Simulation summary

Compound & Symmetry & Functional & Mean electronic relative permittivity & Long-wavelength refractive index (mean over directions) \\
\hline
Ga1 Li2 O4 Sc1 & P2/m & DFT-LDA & 4.011 & 2.003 \\